formula; symmetry; case; functional; remark; result; measured
MoSe8Ta2W; #25; (010) in-plane biaxial strain of +3.6%, no out-of-plane cell relaxation; LDA; doubtful; density of states within about 0.4 eV of the Fermi energy 0.467 states/eV per atom; -
Zn5HgS6; P3m1; -; HSE06; -; computed minimum direct band gap 2.172 eV; -
HfTi7Si8; Fmmm; +3% biaxial strain in the (100) plane; PBEsol; -; "density of states within about 0.4 eV of the Fermi energy 0.618 states/eV per atom; total energy per atom referenced to zero strain 15.51 meV/atom; mean in-plane stress σ∥ (positive = tensile) 5.747 GPa"; -
SSeTi; -; atomically thin sheet, keeping the MoSSe lattice; PBE; doubtful; electron affinity χ 5.67 eV; -
beta-quartz O2Si; -; ε_[1-100] = +1.2%, uniaxial; PBE; -; mean strain normal to the load axis -0.391 %; -
ZrSSe; C2; on the lattice of SnSSe; PBEsol; doubtful: the gap is so narrow that the bands may be crossed or inverted; computed minimum direct band gap 0.040 eV; -
Al2BaHfO6; #155; -; SevenNet-l3i5 (machine-learned potential); -; mean atomic volume 11.1 Å3/atom; -
TiSiC2; P63mc; -1.6% biaxial strain in the (11-20) plane; PBE; -; "cell parameter a 3.163 Å; cell length c 10.55 Å; theoretical density 3.583 g/cc; ⟨dNN⟩ 1.919 Å; minimum distance from Si to its nearest neighbors 1.891 Å; longest Si bond length in the first coordination shell 1.929 Å"; -
O7Pb3Sn2; #63; -; r2SCAN; -; mean atomic volume 14.6 Å3/atom; -
orthorhombic MgSiN2; Pna21; +3% biaxial strain in the (010) plane; PET-OMat-S (machine-learned potential); -; "total energy per atom referenced to zero strain 17.78 meV/atom; mean in-plane stress σ∥ (positive = tensile) 8.699 GPa"; -
rock-salt PbTe; Fm-3m; at 3 GPa; PBEsol; -; "cell parameter a 6.320 Å; theoretical density 8.810 g/cc; ⟨dNN⟩ 3.160 Å; minimum distance from Pb to its nearest neighbors 3.160 Å; longest Pb bond length in the first coordination shell 3.160 Å; volumetric change -5.654 %"; "PbTe (altaite, Fm-3m) at ambient pressure: density 8.2 g/cm³; PbTe (cubic NaCl type, Fm-3m) at ambient pressure: a = 6.45 Å (300 K)"
BiCaI; #69; pressurized to 2 GPa; PBE; -; "longest Bi bond length in the first coordination shell 3.110 Å; volumetric change -6.513 %"; -
ZnTe; F-43m; -; revPBE+D3(BJ); -; "ν_VRH 0.311; isotropic aggregate VP 3.743 km/s; isotropic aggregate VS 1.962 km/s; θD from elastic constants 215.8 K"; Poisson's ratio 0.31, longitudinal speed of sound 3.8 km/s (298 K), Debye temperature 223 K (zincblende, from elastic constants, low-temperature limit)
InGa3P3As; P3m1; -; PBEsol; -; computed minimum direct band gap 0.694 eV; -
LaO6SbTi2; #8; -; MACE-MPA-0 (machine-learned potential); -; mean atomic volume 13.1 Å3/atom; -
alpha-O3Rh2; -; -0.8% biaxial strain parallel to (0001); r2SCAN; -; mean atomic volume 10.5 Å3/atom; -